Computed values

B3LYP-D4/C-PCM with no outer waters gives [SbCl(OH)₅]⁻ in aqueous solution (octahedral, spin multiplicity 1) an internuclear distance of the Sb–Cl bond of 2.509 Å, a shortest Sb–OH bond length of 1.995 Å and a d_max(Sb–OH) of 2.019 Å.